First-principles data

## Sc4Sb3Te (Cmmm)
Eliashberg theory (on r2SCAN's linear response, with PBEsol's spin-orbit correction) results
thermodynamic critical field μ₀H_c(T = 0 K): 0 mT

## AuSb (Fm-3m)
derived from Eliashberg theory (on r2SCAN's linear response, with PBEsol's spin-orbit correction) results
thermodynamic critical field μ₀H_c(T = 0 K): 43 mT

## Zr2GeAsTe2 (P-4m2)
derived from Eliashberg theory (on r2SCAN's linear response, with PBEsol's spin-orbit correction) results
thermodynamic critical field μ₀H_c(T = 0 K): 0 mT